At the r2SCAN+U level, Sr16V7MoO32 (P-1, #2) shows a shear modulus of 78 GPa and a Young's modulus of 196 GPa.
According to r2SCAN+rVV10, NaTe (Pbcn, #60) has a shear modulus of 13 GPa and a Young's modulus of 33 GPa.
At the r2SCAN level, Li4LaP2 (R-3m, #166) shows a shear modulus of 45 GPa and a Young's modulus of 107 GPa.
At the r2SCAN level, Lu7TiNb8C16 (P-1, #2) shows a shear modulus of 176 GPa and a Young's modulus of 418 GPa.
According to r2SCAN, Zr2Zn2In (P4/mbm, #127) has a shear modulus of 51 GPa and a Young's modulus of 133 GPa.
At the r2SCAN+rVV10 level, Sc5Se4 (I4/m, #87) shows a shear modulus of 25 GPa and a Young's modulus of 68 GPa.
At the r2SCAN level, AgCdAsO4 (Pnma, #62) shows a shear modulus of 23 GPa and a Young's modulus of 65 GPa.
According to PBEsol, Ni6Zn2B (Fm-3m) has a shear modulus of 64 GPa and a Young's modulus of 172 GPa.
At the r2SCAN+rVV10 level, SrGaAlSe4 (P4/nbm, #125) shows a shear modulus of 23 GPa and a Young's modulus of 56 GPa.
At the r2SCAN+rVV10 level, CaCdSeS (P3m1, #156) shows a shear modulus of 11 GPa and a Young's modulus of 31 GPa.
At the r2SCAN+rVV10 level, In2Ge2Te (R-3m, #166) shows a shear modulus of 12 GPa and a Young's modulus of 33 GPa.
According to r2SCAN+rVV10, V-phase Sc2AlSi2 has a shear modulus of 82 GPa and a Young's modulus of 197 GPa.